{"compound": "(11-20) TaAs surface", "space_group": "P6_3/mmc", "system": "t_film = 10.0 Å", "method": "r²SCAN", "mean nearest-neighbour distance [Å]": 2.553, "vertical distance between the film's topmost and bottommost nuclei [Å]": 8.898, "minimum interatomic distance [Å]": 2.455}